LAK on r2SCAN geometries run on amorphous form of InGaZnO₄, O atom (bonded to 2 In and 2 Zn; 3.12 Å from the defect) at interstitial H (charge -1; as H on metal; nearest metals In at 1.8 Å, Zn at 2.0 Å, Ga at 2.9 Å, Ga at 3.0 Å and Ga at 3.2 Å) (remark: such values missed their lab check; a learned potential made the glass; usually not the lowest form at this charge; includes a lasting rearrangement of the glass) finished: ¹⁷O quadrupolar coupling constant C_Q = 1.25 MHz
ωB97M-V//ωB97X-D3(BJ) run on the gas-phase dissociative electron attachment e⁻ + BMe2(O2CH) → BMe2⁻ + O2CH (remark: not checked against measurements) finished: 0 K thermochemical limit for the reaction = 5.74 eV
r²SCAN run on Ta₂AlC (tantalum aluminum carbide) (P6₃/mmc, no. 194), interstitial Ru atom finished: μ(Ru) = 0.0 μB, relaxation volume ΔV_rel = 12.1 Å^3, d_min(Ru-Al) = 2.30 Å, d_min(Ru-Ta) = 2.63 Å
ωB97M-V/C-PCM//B3LYP-D4 run on Ge–O bond-breaking reaction in the etching of SiGe oxide by aqueous HF with H₃O⁺, modeled by the Ge(OH)₃-OSi(OH)₃ cluster, with 3 extra water molecules treated explicitly, 1 mol L⁻¹ preassembled etchant, via an associative pathway (remark: this method missed its lab check) finished: ΔG of the reactant complex vs. separated reactants (25 °C) = 29.3 kJ mol⁻¹, activation free energy ΔG‡ from the isolated reactants to TS1 at 25 °C (H transfer with formation of the Ge-F bond) = 31.8 kJ mol⁻¹, Gibbs free energy of the first intermediate (adduct) relative to the separated reactants at 25 °C = 21.2 kJ mol⁻¹, Gibbs free energy of the second transition state (H transfer) relative to the separated reactants at 25 °C = 27.2 kJ mol⁻¹, second-intermediate free energy referenced to the free reactants (adduct, 25 °C) = 19.4 kJ mol⁻¹, ΔG(TS3, Ge–O cleavage) vs. separated reactants at 25 °C = 21.0 kJ mol⁻¹
RPBE-D3//r2SCAN+rVV10 run on atomic N adsorbed on the clean Cu₂O(111) surface, surface coverage 0.81 /nm² (remark: not checked against measurements; distant slab atoms move, so it may depend on the cell's size; the surface is metastable, as it has a lower form) finished: adsorption energy E_ads (negative = exothermic) = -2.59 eV, adsorption energy relative to ½ N₂ = 2.47 eV
PBEsol on rescaled r2SCAN geometries run on Ti₂CN (I4₁/amd, no. 141), H bound to the C vacancy (remark: not checked against measurements; the lone vacancy reconstructs, with one N atom moved from its own site to a site of C) finished: log10 of the vacancy-to-host-atom ratio at which half of the hydrogen is trapped at 100 °C = -30.1, log10 of the vacancy-to-host-atom ratio at which half of the hydrogen is trapped at 400 °C = -16.7, log10 of the vacancy-to-host-atom ratio at which half of the hydrogen is trapped at 800 °C = -10.6
RPBE//rev-vdW-DF2 run on cyclic surface species cyclo[CCCHCHCH] on the mixed aluminum/nickel-terminated NiAl(110) face (remark: the same calculation in rev-vdW-DF2 missed its lab check) finished: E_f (vs. CH₄(g), H₂(g)) = 7.80 eV
r2SCAN+rVV10//rev-vdW-DF2 run on adsorbed SiHF on the Si-terminated (011) facet of IrSi (axes chosen so that b < a < c) (remark: the same calculation in rev-vdW-DF2 missed its lab check) finished: formation energy taking HF(g), SiH₄(g) and H₂(g) as reference states = -2.88 eV
rev-vdW-DF2//r2SCAN+rVV10 run on XeF₂ on a clean germanium (100) surface, p(2×2) reconstruction with asymmetric (buckled) dimers, coverage 0.78 per nm², reacted: split into Xe (unbound) and 2 × F (on Ge), 2 Xe-F bonds opened (remark: the same calculation in r2SCAN+rVV10 missed its lab check) finished: E_ads for reactive adsorption from the gas phase (negative if exothermic) = -5.60 eV
r2SCAN + a Boltzmann size-effect model run on iridium, (110) single crystal, in-plane transport perpendicular to [1-10], fully diffuse surface scattering (p = 0) finished: resistivity at 295 K for a film thickness of 5 nm = 9.55 μΩ·cm, resistivity at 295 K for a film thickness of 10 nm = 7.02 μΩ·cm, resistivity at 295 K for a film thickness of 20 nm = 5.75 μΩ·cm
ωB97M-V//r2SCAN+rVV10 run on a-SiO₂ slab with 4.1 surface OH per nm², reaction O-H* + Hf(NEtMe)4 → O-Hf(NEtMe)3* + HNEtMe (Hf(NEtMe)4 = tetrakis(ethylmethylamido)hafnium) at a full inhibitor layer of acetic acid (bound by AcOH + OH* → C2H3O2* + H2O; 3.4 per nm²), less one molecule per cell,, supercell area of 1.45 nm² (remark: not checked against measurements; from a constrained structure, not a true saddle; one patch of a glass that a learned potential made; the slab has a lower form) finished: apparent activation energy relative to the separated reactants = -0.87 eV, activation barrier from the adsorbed state = 0.15 eV
r²SCAN run on amorphous In-Ga-Zn oxide (In:Ga:Zn = 10:1:1), In atom (bonded to 5 O; to 6 O without the defect; 2.37 Å from the defect) at an O vacancy holding one H (charge -1; as H on metal; the missing O was bonded to 3 In; nearest metals In at 2.1 Å, In at 2.2 Å, In at 2.4 Å, Ga at 2.9 Å and In at 3.5 Å) (remark: not checked against measurements; a learned potential made the glass; it may ionize in a larger cell; metals trap two of the electrons, and in HSE06 such forms are almost never as stable as charge +1; includes a lasting rearrangement of the glass; without the cell's charged background, about 0.2 eV higher per unit of positive charge; with the core hole its sign may differ) finished: In 1s BE shift (initial state only) vs. mean In BE of the defect-free film = -0.16 eV, initial-state ΔBE(In 1s) vs. the same atom without the defect = 0.57 eV